Computed values

* orthorhombic Ba6Au3SbAs2 (No. 71): PET-OMat-S (machine-learned potential) bulk elastic modulus 33 GPa
* MgCdTeS (Cm): PBEsol bulk elastic modulus 47 GPa